DFT results

[DD-r2SCAN] AlN, C on the N site adjacent to Ca on the Al site, most favourable atomic arrangement for each defect charge (remark: not checked against measurements): relaxation volume (charge 0) = 14.7 Å³, slope of the formation energy with tensile biaxial strain in the (001) plane (charge 0) = -335 meV/%, slope of the formation energy with tensile strain under uniaxial stress along [100] (charge 0, minimum over orientations) = -152 meV/%, slope of the formation energy with tensile strain under uniaxial stress along [100] (charge 0, maximum over orientations) = -103 meV/%
[r2SCAN] rutile SnO2 in P42/mnm, Al on Sn's site next to Al on Sn's site, in its lowest form at each charge (remark: not checked against measurements): relaxation volume (charge -1, Fermi level at the valence band top) = -15.1 Å³, relaxation volume (charge -1, Fermi level at the conduction band bottom) = -23.7 Å³
[HSE06] cubic Sc2O3 in Ia-3, Zr interstitial, at the energy minimum of the migration path (remark: not checked against measurements): relaxation volume (charge +4, Fermi level at the valence band top) = 16.6 Å³, relaxation volume (charge +4, Fermi level at the conduction band bottom) = 21.8 Å³
[r2SCAN] zinc-blende SiGe, Sn on the Ge site adjacent to a missing Si atom, alloy with ordered site occupancies, energetically preferred defect structure taken separately for each charge (remark: the spin is unsure; not checked against measurements): relaxation volume (charge 0) = -10.3 Å³, slope of the formation energy with tensile biaxial strain in the (001) plane (charge 0) = 70 meV/%, slope of the formation energy with tensile strain under uniaxial stress along [110] (charge 0, minimum over orientations) = -21 meV/%, slope of the formation energy with tensile strain under uniaxial stress along [110] (charge 0, maximum over orientations) = 89 meV/%
[r2SCAN] CdTe, missing Te atom adjacent to a H interstitial, most favourable atomic arrangement for each defect charge (remark: the pair may not be bound; not checked against measurements): relaxation volume (charge +3, Fermi level at the valence band top) = 61.0 Å³, relaxation volume (charge +3, Fermi level at the conduction band bottom) = 99.3 Å³, slope of the formation energy with tensile biaxial strain in the (001) plane (charge +3, Fermi level at the valence band top, minimum over orientations) = -106 meV/%, slope of the formation energy with tensile biaxial strain in the (001) plane (charge +3, Fermi level at the valence band top, maximum over orientations) = -89 meV/%, slope of the formation energy with tensile strain under uniaxial stress along [110] (charge +3, Fermi level at the valence band top, minimum over orientations) = -55 meV/%, slope of the formation energy with tensile strain under uniaxial stress along [110] (charge +3, Fermi level at the valence band top, maximum over orientations) = -39 meV/%
[r2SCAN] GaAs, Pt interstitial, most favourable atomic arrangement for each defect charge: relaxation volume (charge 0) = 17.5 Å³, slope of the formation energy with tensile biaxial strain in the (001) plane (charge 0) = -91 meV/%, slope of the formation energy with tensile strain under uniaxial stress along [110] (charge 0, minimum over orientations) = -46 meV/%, slope of the formation energy with tensile strain under uniaxial stress along [110] (charge 0, maximum over orientations) = -43 meV/%
[DD-r2SCAN] ZnO, Ag on the Zn site adjacent to a missing Zn atom, most favourable atomic arrangement for each defect charge (remark: not checked against measurements): relaxation volume (charge -1, Fermi level at the valence band top) = 1.2 Å³, relaxation volume (charge -1, Fermi level at the conduction band bottom) = -1.3 Å³, slope of the formation energy with tensile biaxial strain in the (001) plane (charge -1, Fermi level at the valence band top) = -19 meV/%, slope of the formation energy with tensile strain under uniaxial stress along [100] (charge -1, Fermi level at the valence band top, minimum over orientations) = -34 meV/%, slope of the formation energy with tensile strain under uniaxial stress along [100] (charge -1, Fermi level at the valence band top, maximum over orientations) = 9 meV/%
[DD-r2SCAN] α-Al2O3, Ca on the Al site adjacent to Mg on the Al site, most favourable atomic arrangement for each defect charge (remark: the pair may not be bound; not checked against measurements): relaxation volume (charge -2, Fermi level at the valence band top) = 17.4 Å³, relaxation volume (charge -2, Fermi level at the conduction band bottom) = 1.3 Å³, slope of the formation energy with tensile biaxial strain in the (001) plane (charge -2, Fermi level at the valence band top) = -740 meV/%, slope of the formation energy with tensile strain under uniaxial stress along [100] (charge -2, Fermi level at the valence band top, minimum over orientations) = -275 meV/%, slope of the formation energy with tensile strain under uniaxial stress along [100] (charge -2, Fermi level at the valence band top, maximum over orientations) = -249 meV/%